First-principles data

compound; system; theory; remark; total electron ionization cross section at 8 eV [Å²]; total electron ionization cross section at 10 eV [Å²]; total electron ionization cross section at 12 eV [Å²]; total electron ionization cross section at 15 eV [Å²]; total electron ionization cross section at 20 eV [Å²]; total electron ionization cross section at 30 eV [Å²]
gaseous RhCp(vtms); name: (cyclopentadienyl)(vinyltrimethylsilane)rhodium; binary-encounter-Bethe (BEB) theory on G0W0 levels//ωB97X-D3(BJ); not checked against measurements; 0.427; 1.83; 4.14; 8.67; 17.3; 29.2
gaseous Ti(NEtMe)2; name: bis(ethylmethylamido)titanium; binary-encounter-Bethe (BEB) theory on G0W0 levels//ωB97X-D3(BJ); not checked against measurements; 0.498; 1.68; 3.04; 5.99; 12.2; 20.8